DFT results

uncovered (100) face of copper, surface Cu atom (bonded to H and 8 Cu, and to Si of the adsorbate; 0.1 Å above the adsorbate-free surface's top heavy atom; one of 2 alike) beside the adsorbed product of the step SiH2Cl2 → SiH2Cl* + Cl*, coverage 0.99 × 10¹⁴ cm⁻² / r2SCAN+rVV10 (remark: the product may have lower forms) / d_Cu-H 1.67 Å / minimum Cu–Cu bond length 2.45 Å / Cu-Cu bond length (max) 2.75 Å / interatomic distance of the Cu-Si bond (substrate to adsorbate) 2.37 Å